formula, symmetry, case, method, result
CsCl2, C2/m, on the lattice of CsBr2, DFT-r2SCAN, lowest optical phonon at the zone centre (negative if imaginary) 22.29 cm⁻¹; mean electronic relative permittivity 2.563; long-wavelength refractive index (mean over directions) 1.601
ZnVTi2, No. 123, -, optB88-vdW, calculated band gap 0.00 eV